Within ωB97M-V//ωB97X-D3(BJ), gaseous Sc(SiMe3)Cl2 (name: dichloro(trimethylsilyl)scandium) is found to have an rms radius of the orbital vacated by ionization without geometry relaxation of 1.9 Å. Within r2SCAN+rVV10, single Sr adatom on a free-standing h-BN monolayer containing a divacancy (remark: not checked against measurements; leaving the opening costs more) is found to have an energy barrier for passing through the monolayer from the landing site of 3.75 eV. Within rev-vdW-DF2//r2SCAN+rVV10, the reaction Be (adatom) + Al (top layer) → Be (top layer) + Al (adatom) (an adatom's exchange into the top layer) on bare AlAs(110) surface (1.36 nm² cell) (remark: not checked against measurements) is found to have an energy change of the reaction of -0.32 eV. An O atom (neighbours Ga at 1.83 Å (which has 4 O), Ga at 1.88 Å (3 O), In at 2.09 Å (5 O); 3.16 Å from the defect) at an O vacancy (charge +1; the missing O was bonded to 2 Ga and 2 Zn; nearest metals Ga at 1.7 Å, Zn at 2.1 Å, Zn at 2.3 Å, Ga at 2.6 Å and Zn at 3.5 Å) in amorphous InGaZnO4 of low density (5.24 g/cm³) was studied in r²SCAN (remark: a learned potential made the glass; the structure isn't a minimum in HSE06; this form is never the stable one in HSE06), where its atomic s spin population ρs in the PAW sphere equals 0.004 electrons and its spin-up minus spin-down p occupancy of the atom's PAW sphere equals 0.040 electrons.